| Compound | Space group | Case | Method | Remark | Result |
|---|---|---|---|---|---|
| MnCuCo4Sn2 | P4/mmm, no. 123 | biaxially strained by +1.5% in the (001) plane, cell otherwise fixed | HSE06 | doubtful: it relaxed to a cell whose proportions differ from the given one's by over 8% | DOS near E_F (about ±0.4 eV) 0.308 states/eV per atom; spin polarization near E_F -26.89 %; largest on-site spin moment 4.096 Bohr magnetons; E_strain 3.366 meV per atom; mean in-plane stress σ_∥ (positive = tensile) 2.774 GPa |
| simple cubic As | - | - | LDA | doubtful | DOS near E_F (about ±0.4 eV) 0.293 states/eV per atom |
| YRu3AlSn | P-6m2, no. 187 | - | MS2 | - | DOS near E_F (about ±0.4 eV) 1.069 states/eV per atom |
| MnFe4Pt3 | Pm | +2% biaxial strain in the (001) plane, other dimensions held | HSE06 | - | DOS near E_F (about ±0.4 eV) 0.333 states/eV per atom; largest on-site spin moment 4.076 Bohr magnetons |